Simulation summary

formula; symmetry; functional; enthalpy of formation [eV atom⁻¹]
PbMnO3; C2/c; r2SCAN+U; -1.61
C4H20MnN4Te2; C2/c; r2SCAN+rVV10; -0.25
Fe2As2O7·2H2O; P2_1/c; r2SCAN+U; -1.38
MgAuGa; Pnma; r2SCAN; -0.44
CaY2Te4; Imma; r2SCAN+rVV10; -1.74
Ni2Rh2IrPt2; C2/m; r2SCAN; -0.01
Ca2Pb3(AsO4)3Cl; P6_3/m; r2SCAN; -1.92
SrRhSn; P4/nmm; r2SCAN; -0.68
CsRb2AsS4; I-42m; r2SCAN+rVV10; -0.99
η-carbide W4Co2C; -; r2SCAN; 0.00
Rb3TlRu2O8; P-3m1; r2SCAN; -1.32
VGeSb; P4/nmm; r2SCAN; -0.16
Ag4ZrSe4; I-42m; r2SCAN+rVV10; -0.53
(C2H10N2)(C4H2O4); P-1; r2SCAN+rVV10; -0.51
Cs2U2TiS6; C2/m; r2SCAN+rVV10; -1.72
Ag3GaAl3; P63/m; r2SCAN; 0.06